potassium trisulfide (K2S3) in Cmc21, (100) surface plane, 11.0 Å film / PET-MAD-S 1.6 (machine-learned potential) / surface energy γ 0.29 J m-2
GeSi3O8 in P-4, N substituting for O (next to 2 Si), 1 in 16 / HSE06@PBE (remark: doubtful) / calculated maximum bandgap in the neighbourhood of the Fermi energy 2.906 eV
SnGeO4(100) slab in Cmmm, 6.5 Å film / DFT-PBE / E_vac − E_VBM 8.02 eV
HfTaCN in R3m / DFT (r2SCAN) / electronic density of states near the Fermi level (within about 0.4 eV) 0.272 states/eV per atom
Hf2Ti2NbN5 in R3m / DFT (r2SCAN) / electronic density of states near the Fermi level (within about 0.4 eV) 0.365 states/eV per atom
V3Si4As2 in C222 / DFT (LDA) / electronic density of states near the Fermi level (within about 0.2 eV) 0.396 states/eV per atom
ilmenite-type lithium tantalate(11-20) slab, 7.9 Å film / HSE06@PBE / conduction band minimum below the vacuum level 2.24 eV
PtAu(11-20) slab in P-6m2, 7.0 Å film / DFT-PBEsol / WF 5.18 eV
SiO2, (0001) film, about 7 Å thick / DFT-PBE / unit-cell edge length a 5.029 Å / unit-cell parameter b 8.711 Å / nearest-neighbor distance averaged over all atoms 1.590 Å / thickness t measured between outermost atomic centres 6.637 Å
iridium ditelluride (IrTe₂) in No. 164, Bi replacing Ir, 1/9 substitution / PBE+D3(BJ) / electronic density of states near the Fermi level (within about 0.4 eV) 0.433 states/eV per atom
SnGe2CSi8 in P1 / PET-OMAD-S (machine-learned potential) / volume 19.3 A^3/atom
K2As2SnS6 in P-3, Mg(As) defect, 1 in 6 / PW91 (remark: doubtful: it includes the strain energy of another functional's geometry) / energy of substitution -0.51 eV